amorphous oxide with a metal composition of In:Ga:Zn = 1:3:2, Zn atom (bonded to 3 O; to 4 O without the defect; 3.48 Å from the defect) at interstitial H (charge -1; as a hydroxyl; nearest metals Ga at 2.4 Å, Ga at 2.5 Å, Ga at 2.5 Å, Ga at 2.7 Å and In at 3.3 Å) by r2SCAN meta-GGA (remark: not checked against measurements; a learned potential made the glass; it may ionize in a larger cell; metals trap two of the electrons, and in HSE06 such forms are almost never as stable as charge +1; without the cell's charged background, about 0.2 eV higher per unit of positive charge; with the core hole its sign may differ) → initial-state Zn 1s binding-energy shift (relative to its element's mean in the defect-free film) 0.87 eV, initial-state Zn 1s binding-energy shift (relative to the same atom without the defect) 0.71 eV
gaseous La(iPrCp)3, name: tris(isopropylcyclopentadienyl)lanthanum by PBE0-D3(BJ)//ωB97X-D3(BJ) (remark: not checked against measurements) → vertical ionization energy 6.91 eV, adiabatic ionization energy (the cation is rearranged) 6.79 eV, adiabatic electron affinity (the anion is rearranged) 0.40 eV, anion vertical detachment energy (the anion is rearranged) 0.43 eV
tBuOH adsorbed on bare W(110), coverage 0.88 per nm², intact by r2SCAN+rVV10 → shortest bond from adsorbate O to surface W 2.20 Å, largest change in C-O bond length on adsorption 0.053 Å, largest change in C-C bond length on adsorption -0.012 Å
gas-phase reaction Ca(OtBu)2 → Ca(OtBu) + OtBu by CCSD(T)//PBE0-D3(BJ) (remark: not checked against measurements) → bond dissociation enthalpy at 298 K 416.1 kJ/mol
first intermediate in the aqueous cleavage of the B-N bond of B(OH)2-NHSiH3 (a cluster model of SiBN) by water, 3 further explicit waters, in pure water, associative path; at this point: adduct by ωB97M-V/SMD//B3LYP-D4 → B-N Wiberg bond order (bond to the leaving group) 0.84, intrinsic atomic orbital charge on the central B 0.85 e, intrinsic atomic orbital charge on the leaving N -1.04 e
gaseous CdI2, name: cadmium diiodide by B2GP-PLYP-D3(BJ)//ωB97X-D3(BJ) (remark: not checked against measurements) → adiabatic ionization energy 9.41 eV, adiabatic electron affinity 1.62 eV
the aqueous conversion of [Cu(C2H3N3)(H2O)5]²⁺ (octahedral, doublet, ligand bound by 1 ring N, protonated at ring N) to [Cu(C2H3N3)(H2O)3]²⁺ (square planar, doublet, ligand bound by 1 ring N, protonated at ring N), balanced by liquid water; ligand, in any protonation state: 1,2,4-triazole by ωB97M-V/SMD//B3LYP-D4 with no outer waters (remark: not checked against measurements) → standard Gibbs energy change at 25 °C 23.6 kJ/mol
acac loss from adsorbed SiH3OC(CH3)(CHC(CH3)(O)), giving acac* + SiH3*, on Ni/Si-terminated NiSi(111), acac: acetylacetonate by harmonic transition-state theory on RPBE//rev-vdW-DF2 → log10 of the backward rate constant in s⁻¹ (300 °C, per site at unit coverages) -0.6, log10 of the reaction probability per collision from the gas (300 °C) -7.7
Pca2₁ Hf0.5Zr0.5O2 with 6.25% Ga on cation sites, compensated by vacancies on 1.56% of O sites, (111) film at -1% biaxial strain, one quasi-random Hf15Zr15Ga2O63 cell, uniform polarization reversal with the polar and spacer layers swapping roles by r2SCAN meta-GGA (remark: not checked against measurements) → switching barrier 32.1 meV per formula unit, energy of the reversed state relative to the start, with the dopants left in place 16.0 meV per formula unit, spontaneous polarization (half the charge switched along c) 41.5 μC/cm²
wurtzite OZn, silicon atom occupying a zinc lattice site next to a vacancy on the zinc sublattice (Si(Zn)–V(Zn)), in the lowest form on its migration path by HSE06 hybrid DFT (remark: a rival form or path lies close; not checked against measurements) → lowest principal value of the elastic dipole (positive if it expands the crystal) (charge 0) -3.5 eV, middle principal value of the elastic dipole (positive if it expands the crystal) (charge 0) -2.6 eV, highest principal value of the elastic dipole (positive if it expands the crystal) (charge 0) 0.2 eV
cubic AsB, germanium atom occupying a boron lattice site (Ge(B)), charge +1, atom: As with 3 B at 2.05 Å and 1 Ge at 2.32 Å, 2.3 Å from the defect by HSE06 ΔSCF on r2SCAN geometries (remark: such values missed their lab check) → core-level As 3d binding-energy shift (relative to the perfect crystal) 0.61 eV
amorphous oxide with a metal composition of In:Ga:Zn = 3:2:1, O atom (of a hydroxyl; neighbours Ga at 1.89 Å (which has 3 O), In at 2.13 Å (6 O); H at 1.008 Å; 1.01 Å from the defect) at an O vacancy holding two H (charge +2; as one H on metal and a hydroxyl; the missing O was bonded to 2 In, 1 Ga and 1 Zn; nearest metals Ga at 1.9 Å, Zn at 2.4 Å, In at 2.7 Å, In at 3.0 Å and In at 3.7 Å) by HSE06 on r2SCAN geometries (remark: such values missed their lab check; a learned potential made the glass) → quadrupole coupling C_Q of ¹⁷O 5.48 MHz, field-gradient asymmetry η 0.59
bare Cu(111), reaction [C2H5O]* + Hf(NMe2)4 → NMe2* + [C2H5O]Hf(NMe2)3 (Hf(NMe2)4 = tetrakis(dimethylamido)hafnium) at a full inhibitor layer of ethanol (bound by EtOH → C2H5O* + ½ H2; 4.7 per nm²), less one molecule per cell,, 1.48 nm² cell, gas at 10 Pa by transition-state theory on r2SCAN+rVV10 (remark: not checked against measurements; from a constrained structure, not a true saddle; the top may be a constrained point on the way into the layer; with estimated vibrations) → Arrhenius activation energy of the reaction from the adsorbed state (250 °C) 0.68 eV, log10 of the prefactor of the reaction from the adsorbed state in s⁻¹ (250 °C) 13.1, log10 of the rate constant of the reaction from the adsorbed state in s⁻¹ (250 °C) 6.6, log10 of the reaction probability per collision (250 °C) -7.3
bare ruthenium(0001), reaction Hf(NMe2)4 → Hf(NMe2)3* + NMe2* (Hf(NMe2)4 = tetrakis(dimethylamido)hafnium) at a full inhibitor layer of butanethiol (bound by BuSH → C4H9S* + ½ H2; 5.7 per nm²), 1.57 nm² cell, gas at 10 Pa by transition-state theory on r2SCAN+rVV10 (remark: not checked against measurements; a surface atom is drawn up, over an unknown barrier; from a constrained structure, not a true saddle; the final products' energy is unknown; with estimated vibrations) → log10 of the net rate per site in s⁻¹, ignoring competing reactions (150 °C) -82.8, log10 of the net rate per site in s⁻¹, ignoring competing reactions (250 °C) -68.2, log10 of the net rate per site in s⁻¹, ignoring competing reactions (350 °C) -58.3
gas-phase dissociative electron attachment e⁻ + InBr3(PMe3) → InBr2(PMe3) + Br⁻ by PBE0-D3(BJ)//ωB97X-D3(BJ) (remark: not checked against measurements) → thermochemical threshold energy at 0 K 0.23 eV
(2×2) phase of fcc-site O on Ir(111) at 1/4 ML coverage, C atom (in C3H9Si; bonded to 3 H and Si; one of 3 alike) of reacted SiMe3Cl (split into C3H9Si (on O) and Cl (on Ir)), coverage 0.98 per nm² by PBEsol ΔSCF on r2SCAN+rVV10 geometries (remark: its lab check passed, but had no case like this; other products may be lower) → core-level C 1s binding energy (from the Fermi level, calibrated to one measured line) 283.38 eV
zinc-substituted bulk Al0.67Sc0.33N in the graphite-like hexagonal phase (sheets held planar, 6.25% of cations substituted, compensated by removing 2.08% of the nitrogen), stress-free, one quasi-random Al29Sc16Zn3N47 cell by r2SCAN meta-GGA (remark: not checked against measurements) → lattice constant a 3.452 Å, lattice constant c 4.292 Å
bare Mo(110), reaction MoO2(acac)2 → C10H13MoO6* + H* (by C-H scission; MoO2(acac)2 = bis(acetylacetonato)dioxomolybdenum) at a full inhibitor layer of acetylacetone (enol) (bound by Hacac → C5H7O2* + ½ H2; 3.3 per nm²), 1.54 nm² cell by r2SCAN+rVV10 (remark: an unconfirmed saddle) → reacting C-H distance at the transition state 1.72 Å, reacting H-Mo distance at the transition state 1.93 Å, reacting C-Mo distance at the transition state 2.77 Å
amorphous oxide with a metal composition of In:Ga:Zn = 2:1:1, O atom (bonded to 1 In, 1 Ga and 2 Zn; to 1 In and 2 Zn without the defect; 3.73 Å from the defect) at interstitial H (charge -1; as H on metal; nearest metals In at 1.8 Å, Zn at 1.9 Å, Zn at 1.9 Å, Zn at 2.3 Å and Ga at 3.2 Å) by r2SCAN meta-GGA (remark: not checked against measurements; a learned potential made the glass; usually not the lowest form at this charge; without the cell's charged background, about 0.2 eV higher per unit of positive charge; with the core hole its sign may differ) → initial-state O 1s binding-energy shift (relative to its element's mean in the defect-free film) -0.48 eV, initial-state O 1s binding-energy shift (relative to the same atom without the defect) 0.32 eV
β-N4Si3 (P63/m, hexagonal), boron atom occupying a silicon lattice site next to a carbon atom occupying a nitrogen lattice site (B(Si)–C(N)), charge 0, on the N site with 3 Si at 1.73 Å by r2SCAN meta-GGA → Bader charge of N (one atom 1.9 Å from the defect's centre) -2.26 e, Bader charge of N (one atom 2.0 Å from the defect's centre) -2.26 e, Bader charge of N (one atom 2.2 Å from the defect's centre) -2.24 e, Bader charge of N (one atom 2.3 Å from the defect's centre) -1.94 e, Bader charge of Si (mean over 2 atoms 2.4 Å from the defect's centre) 3.00 e, Bader charge of Si (one atom 2.6 Å from the defect's centre) 3.06 e
4H-CSi, titanium interstitial (Ti(i)), 4H polytype, charge 0, spin 1, about Cs symmetry, nucleus: Si with 4 C at 1.87 to 1.98 Å and 1 Ti at 2.40 Å, 2.4 Å from the atom with the most spin by PBEsol on HSE06 geometries (remark: the ground state is unsure; the isotropic part lacks core polarization) → isotropic ²⁹Si hyperfine coupling a 8.27 MHz, axial ²⁹Si hyperfine coupling b (A∥ = a + 2b) -0.84 MHz
diamond-structure Si (Fd-3m) in which As replaces 1.85% of the atoms (N_As = 9.2×10²⁰ cm⁻³), periodic array of neutral dopants, at the undoped r2SCAN lattice, no spin-orbit coupling by HSE06 on r2SCAN geometries (remark: not checked against measurements) → Fermi level above the conduction band edge (undoped host with as many electrons in jellium) 0.269 eV
InN (P63mc, hexagonal), In-site Ga at an IDB* on the (10-10) plane, charge 0 by r2SCAN meta-GGA → Bader charge of Ga (on the site nearest the fault plane) 1.64 e, distance from Ga to its nearest atom (on the site nearest the fault plane) 1.979 Å, Bader charge of Ga (far from the fault) 1.64 e, distance from Ga to its nearest atom (far from the fault) 1.989 Å, relaxation volume (far from the fault) -9.6 Å³
cyclo[C(CH3)(SiCl2)CHCHCHCH]* → MeCp* + SiCl2* on Si-terminated PtSi(011) (b < a < c) by harmonic transition-state theory on r2SCAN+rVV10//rev-vdW-DF2 (remark: the same calculation in rev-vdW-DF2 missed its lab check on barriers; a much lower path may exist) → log10 of the forward rate constant in s⁻¹ (200 °C) -3.6, log10 of the forward rate constant in s⁻¹ (300 °C) -0.4, log10 of the forward rate constant in s⁻¹ (400 °C) 1.8, log10 of the backward rate constant in s⁻¹ (300 °C, per site at unit coverages) 2.3
interstitial Cl in amorphous In-Ga-Zn oxide (In:Ga:Zn = 3:1:1), at a site where it rests at charge -1 as a chloride ion, with Cl bonded to In at 2.60 Å, In at 2.76 Å, In at 2.80 Å, In at 2.91 Å, Fermi level at the conduction band minimum, against ½Cl2 by HSE06 (relaxed in HSE06) (remark: a learned potential made the glass; not checked against measurements; one site in one model) → formation energy (charge -1) -0.45 eV
α-cristobalite SiO2(101) at a single-silanol coverage of 4.9 groups/nm², etch step (*O)TiF3 + HF(g) → *OH + TiF4(g) (HF breaking the last Ti-O back bond; once the site has reacted with 2 HF; Ti in place of the reacting Si atom; the site also has a dative bond to *OH), 1.63 nm² cell by HSE06-D3(BJ)//r2SCAN+rVV10 → lowest unoccupied level of the slab (after the step, with any gaseous product gone, relative to vacuum) -1.36 eV
wurtzite AlN, germanium atom occupying an aluminum lattice site (Ge(Al)), charge -1, no free-carrier scattering, 1e20 defects/cm³, 300 K, relaxation-time approximation by PBEsol (partly with r2SCAN force constants) + T-matrix and Boltzmann transport (remark: the same calculation in r2SCAN missed its lab check on dopants that give free carriers; the defect's scattering is probably a little low) → phonon frequency (below which 50% of the heat is carried) 5.9 THz, phonon mean free path (below which 50% of the heat is carried) 54 nm
gaseous [AlH3]2, name: aluminium trihydride dimer by binary-encounter-Bethe (BEB) theory on Hartree-Fock orbitals with an ωB97M-V threshold (remark: not checked against measurements) → peak total electron-impact ionization cross section 8.44 Å², electron energy at the peak of the ionization cross section 56 eV
gaseous ZrH3(SH)⁻, doublet, anion of: trihydrido(sulfanyl)zirconium by ωB97X-D3(BJ) → Hirshfeld charge on the Zr atom 0.14 e, Hirshfeld charge on each lone H on the central Zr -0.26 e, Hirshfeld charge on the sulfanyl ligand -0.36 e, Hirshfeld spin population on the Zr atom 0.88, Hirshfeld spin population on each lone H on the central Zr 0.02, Hirshfeld spin population on the sulfanyl ligand 0.07
[MoO3(C6H4NO2)(OH)]²⁻ in aqueous solution, octahedral, singlet, ligand bound by 1 carboxyl O and 1 ring N; ligand, in any protonation state: picolinate by B3LYP-D4/C-PCM with 12 explicit outer waters → mean bond length from Mo to the ligand's carboxyl O 2.237 Å, mean bond length from Mo to the ligand's ring N 2.377 Å, mean bond length from Mo to oxo 1.761 Å, mean bond length from Mo to hydroxide 2.053 Å, number of hydrogen bonds donated to the outer waters 1, number of hydrogen bonds accepted from the outer waters 8
otherwise H-passivated Ge(110) surface, reaction PH2C(CH3)3(g) → PHC(CH3)3* + H* (dissociative adsorption) at two bonded surface atoms (bare Ge and bare Ge), 1.36 nm² cell by HSE06-D3(BJ)//r2SCAN+rVV10 (remark: not checked against measurements) → adsorption energy before reaction (negative if bound) -1.57 eV, reaction energy (from the separated reactants to the product) -1.56 eV
amorphous InGaZnO4 bearing 6.9 OH groups per square nanometer, C atom (in C5H8InO3; bonded to 3 H and C; one of 2 alike) of the adsorbed product of the step O-In(acac)2* + H2O → O-In(OH)(acac)* + Hacac (earlier: In(acac)3 binds at O-H and loses acac as Hacac), coverage 0.86 per nm² by r2SCAN on r2SCAN+rVV10 geometries (remark: one small patch, and a learned potential made the glass; the surface is metastable, as it has a lower form; the product may have lower forms) → Bader charge of C (ground state) -0.03 e, Bader charge of C (with the core hole, counting its charge) -1.13 e, adsorbate's gain of Bader electrons with the core hole (which overstates the charge transfer) 0.10